DFT results

Crystal, Case, Functional, Remark, Result
"HfSi(210) surface reaction CH3N* → CH2N* + H* (Si-terminated slab, cell edges b < c < a)", -, RPBE//rev-vdW-DF2, not checked against measurements, "reaction energy E_rxn, non-interacting separate adsorbates 0.74 eV"
aqueous half-reaction [MoO(OH)3(H2O)] + H2O + e⁻ ⇌ [Mo(OH)5(H2O)]⁻, -, PBE0-D3(BJ)/SMD//B3LYP-D4 with 12 explicit outer waters, the method's mean absolute error on like measurements is 0.19 V, standard reduction potential vs. SHE -0.78 V
"thermal ALD of Ru on Ru(0001) from Ru(EtCp)(dmpd), then O2, then NH3", "doses: 10 Pa for 2 s then 100 Pa for 10 s then 100 Pa for 10 s, with 5 s purges, dmpd: 2,4-dimethylpentadienyl", a mean-field microkinetic model on r2SCAN+rVV10//rev-vdW-DF2 (worse than guessing on published processes), "this model missed its lab check; the model has no sink for the precursor's carbon, so any that stays limits growth; no sign that the precursor is stable", maximum ALD window temperature in a 50–400 °C scan 400 °C
gas-phase dissociative ionization e⁻ + SnH2(NHMe2) → SnH2⁺ (as loosely held pieces) + HNMe2 + 2 e⁻, -, r2SCAN-D4//ωB97X-D3(BJ), not checked against measurements, thermochemical threshold at 0 K 8.93 eV
bilayer HfSe2 in antiparallel alignment as it slides from the AbC AcB to the AbC BaC configuration, "out-of-plane pressure of 2 GPa, stacking labeled bottom to top, anions in uppercase", DFT (LDA), the same calculation in r2SCAN+rVV10 missed its lab check, width of a shear domain wall in the Frenkel–Kontorova model 3.24 nm
InGaZnO4 quenched into the amorphous state at 270 K ps⁻¹, "Zn atom (bonded to 5 O; 2.66 Å from the defect) at interstitial H (charge +1; as a hydroxyl; nearest metals In at 2.5 Å, Zn at 2.5 Å, Zn at 2.7 Å, Zn at 2.7 Å and In at 2.7 Å)", DFT-r2SCAN, "not checked against measurements; a learned potential made the glass; without the cell's charged background, about 0.2 eV higher per unit of positive charge; with the core hole its sign may differ", "Zn 1s binding energy shift in the initial-state approximation, relative to the Zn mean in the pristine film -0.11 eV; initial-state Zn 1s core-level binding energy shift relative to the same atom in the defect-free structure 0.26 eV"
clean NiSi(010) slab (Miller indices referred to the Pnma cell with b shortest), "Cl atom (bonded to Si, and to Ni of the surface; one of 2 alike) of intact adsorbed SiH2Cl2, at a coverage of 0.89/nm²", RPBE ΔSCF on r2SCAN+rVV10 geometries, "its lab check passed, but had no case like this; the thin slab distorts; the surface is metastable, as it has a lower form; at best metastable, as a reacted form is lower", Cl 2p3/2 core-electron binding energy (CEBE) from E_F on a scale anchored to one measured line 198.59 eV
"hydroxylated wurtzite ZnO(0001), with 5.6 bridging OH per nm²", "Cl atom (in Cl3Hf; bonded to Hf) of the adsorbed product of the step O-H* + HfCl4 → O-HfCl3* + HCl, coverage 0.92 per nm²", PBEsol ΔSCF on r2SCAN+rVV10 geometries, "its lab check passed, but had no case like this; the slab has an unscreened polarization field; the slab's own field lowers the top's lines by roughly 0.2 eV against the substrate's; the product may have lower forms", chlorine 2p3/2 ionisation energy referred to the adsorbate-free surface's vacuum level after calibration against a single measured line 201.86 eV